Crystal & Case & Method & Remark & Sixth-to-second-layer segregation energy for the fourfold site, negative if favorable [eV] & Energy of segregation from the sixth to the second atomic layer at a threefold site, negative when favourable [eV] & ΔE(6→4), negative when favorable [eV] \\
\hline
clean InAs(001)-β2(2×4) & neutral Zn atom on In's site, 2.96 nm² cell & r²SCAN+rVV10 & this method missed its lab check; a carrier lies partly on the slab's underside; may include the trapping of the dopant's carrier & 0.21 & -0.18 & -0.11 \\